Computed values

At the r²SCAN shifted to the HSE06 gap with spin–orbit coupling level, TaTi4Bi7O21 in C2, no. 5 shows a direct absorption onset at α = 1 μm⁻¹ of 4.03 eV, a theoretical onset energy in excess of the band gap Eg of 0.36 eV, a direct absorption onset at α = 10 μm⁻¹ of 4.38 eV, a coefficient of direct absorption for 589 nm light of 0.00 per μm and an ideal solar cell efficiency η (thickness L = 0.5 μm, direct absorption) of 0.0 %.
According to r²SCAN+U shifted to the HSE06 gap, Mn2Li3O5 in P-1, no. 2 has a direct absorption onset at α = 1 μm⁻¹ of 2.90 eV, a theoretical onset energy in excess of the band gap Eg of 0.15 eV, a direct absorption onset at α = 10 μm⁻¹ of 4.16 eV, a coefficient of direct absorption for 589 nm light of 0.00 per μm and an ideal solar cell efficiency η (thickness L = 0.5 μm, direct absorption) of 5.3 %.
At the r²SCAN+U shifted to the HSE06 gap level, CoTiS3O12 in Cc, no. 9 shows a direct absorption onset at α = 1 μm⁻¹ of 3.05 eV, a theoretical onset energy in excess of the band gap Eg of 0.05 eV, a direct absorption onset at α = 10 μm⁻¹ of 4.04 eV, a coefficient of direct absorption for 589 nm light of 0.00 per μm and an ideal solar cell efficiency η (thickness L = 0.5 μm, direct absorption) of 3.3 %.
At the r²SCAN shifted to the HSE06 gap level, YLu15O24 in C2, no. 5 shows a direct absorption onset at α = 1 μm⁻¹ of 5.40 eV, a theoretical onset energy in excess of the band gap Eg of 0.05 eV, a direct absorption onset at α = 10 μm⁻¹ of 6.57 eV, a coefficient of direct absorption for 589 nm light of 0.00 per μm and an ideal solar cell efficiency η (thickness L = 0.5 μm, direct absorption) of 0.0 %.
At the r²SCAN+U shifted to the HSE06 gap level, graftonite Fe3(PO4)2 in P21/c shows a direct absorption onset at α = 1 μm⁻¹ of 4.29 eV, a theoretical onset energy in excess of the band gap Eg of 0.50 eV, a direct absorption onset at α = 10 μm⁻¹ of 5.91 eV, a coefficient of direct absorption for 589 nm light of 0.00 per μm and an ideal solar cell efficiency η (thickness L = 0.5 μm, direct absorption) of 0.0 %.
According to r²SCAN shifted to the HSE06 gap, KPdZrF7 in Pnna has a direct absorption onset at α = 1 μm⁻¹ of 4.08 eV, a theoretical onset energy in excess of the band gap Eg of 0.02 eV, a direct absorption onset at α = 10 μm⁻¹ of 4.30 eV, a coefficient of direct absorption for 589 nm light of 0.00 per μm and an ideal solar cell efficiency η (thickness L = 0.5 μm, direct absorption) of 0.0 %.
According to r²SCAN shifted to the HSE06 gap with spin–orbit coupling, 8H-CdI2 in P3m1 has a direct absorption onset at α = 1 μm⁻¹ of 3.39 eV, a theoretical onset energy in excess of the band gap Eg of 0.47 eV, a direct absorption onset at α = 10 μm⁻¹ of 3.90 eV, a coefficient of direct absorption for 589 nm light of 0.00 per μm and an ideal solar cell efficiency η (thickness L = 0.5 μm, direct absorption) of 1.7 %.
At the r²SCAN+rVV10 shifted to the HSE06 gap level, C2H5N3O4S2 in P212121 shows a direct absorption onset at α = 1 μm⁻¹ of 5.31 eV, a theoretical onset energy in excess of the band gap Eg of 0.02 eV, a direct absorption onset at α = 10 μm⁻¹ of 5.33 eV, a coefficient of direct absorption for 589 nm light of 0.00 per μm and an ideal solar cell efficiency η (thickness L = 0.5 μm, direct absorption) of 0.0 %.